We ran CCSD(T)//ωB97X-D3(BJ) on the gas-phase dissociative ionization e⁻ + Te(tBu)Cl → Te(tBu)⁺ + Cl + 2 e⁻ (remark: not checked against measurements) and found that its 0 K thermochemical threshold energy is 10.67 eV.
We ran r2SCAN-D4//ωB97X-D3(BJ) on the gas-phase dissociative ionization e⁻ + W(NMe2) → W + NMe2⁺ (rearranged) + 2 e⁻ (remark: not checked against measurements; includes a large, rough spin-orbit shift; a ground state's spin is unsure) and found that its 0 K thermochemical threshold energy is 9.00 eV.